First-principles data

| crystal | system | method | remark | result |
|---|---|---|---|---|
| amorphous phase of In-Ga-Zn-O with 2:1:2 cation stoichiometry | Zn atom (bonded to 4 O at 1.93 to 2.00 Å), defect-free, melt-quenched sample 2 | DFT (r2SCAN) | such values missed their lab check; a learned potential made the glass | nuclear quadrupole coupling constant C_Q of ⁶⁷Zn -8.4 MHz; asymmetry η_Q of the quadrupole coupling tensor 0.74 |
| amorphous InGaZnO4 of low density (5.53 g/cm³) | Zn atom (bonded to 4 O at 1.88 to 2.05 Å), defect-free, quenched sample 8 | r2SCAN with semicore states | such values missed their lab check; a learned potential made the glass | nuclear quadrupole coupling constant C_Q of ⁶⁷Zn 23.9 MHz |
| amorphous phase of In-Ga-Zn-O with 5:1:6 cation stoichiometry | Zn atom (bonded to 4 O; 3.72 Å from the defect) at an O vacancy (charge +2; the missing O was bonded to 4 In; nearest metals In at 1.7 Å, In at 2.1 Å, In at 2.3 Å, In at 2.5 Å and Zn at 3.2 Å) | LAK on r2SCAN geometries | such values missed their lab check; a learned potential made the glass; includes a lasting rearrangement of the glass | nuclear quadrupole coupling constant C_Q of ⁶⁷Zn 23.9 MHz |
| amorphous indium-zinc oxide (1:2 In:Zn) | Zn atom (bonded to 4 O; 2.83 Å from the defect) at interstitial H (charge -1; as H on metal; nearest metals Zn at 1.5 Å, In at 2.2 Å, Zn at 2.5 Å, In at 2.6 Å and Zn at 2.8 Å) | HSE06 on r2SCAN geometries | such values missed their lab check; a learned potential made the glass; usually not the lowest form at this charge; includes a lasting rearrangement of the glass | nuclear quadrupole coupling constant C_Q of ⁶⁷Zn 19.2 MHz |
| amorphous gallium-zinc oxide (1:1 Ga:Zn) | Zn atom (bonded to 4 O at 1.87 to 2.10 Å), defect-free, melt-quenched sample 2 | HSE06 on r2SCAN geometries | such values missed their lab check; a learned potential made the glass | nuclear quadrupole coupling constant C_Q of ⁶⁷Zn -32.2 MHz |
| amorphous phase of In-Ga-Zn-O with 4:2:3 cation stoichiometry | Zn atom (bonded to 4 O at 1.91 to 2.00 Å), defect-free, melt-quenched sample 2 | r2SCAN with semicore states | such values missed their lab check; a learned potential made the glass | nuclear quadrupole coupling constant C_Q of ⁶⁷Zn 20.3 MHz |
| amorphous phase of In-Ga-Zn-O with 2:1:3 cation stoichiometry | Zn atom (neighbours O at 1.88 and 1.96 Å; H at 1.59 Å; nearest metal Zn at 2.66 Å; 1.59 Å from the defect) at an O vacancy holding two H (charge +2; as one H on metal and a hydroxyl; the missing O was bonded to 1 In and 2 Zn; nearest metals Zn at 1.9 Å, In at 2.2 Å, Zn at 2.4 Å, In at 3.1 Å and Zn at 3.6 Å) | LAK on r2SCAN geometries | such values missed their lab check; a learned potential made the glass | nuclear quadrupole coupling constant C_Q of ⁶⁷Zn 54.3 MHz; asymmetry η_Q of the quadrupole coupling tensor 0.42 |
| amorphous phase of In-Ga-Zn-O with 1:1:4 cation stoichiometry | Zn atom (bonded to 4 O; 3.88 Å from the defect) at an O vacancy holding one H (charge +1; as H on metal; the missing O was bonded to 1 In and 3 Zn; nearest metals Zn at 1.9 Å, Zn at 1.9 Å, Zn at 1.9 Å, In at 2.4 Å and Zn at 3.4 Å) | LAK on r2SCAN geometries | such values missed their lab check; a learned potential made the glass | nuclear quadrupole coupling constant C_Q of ⁶⁷Zn 18.6 MHz |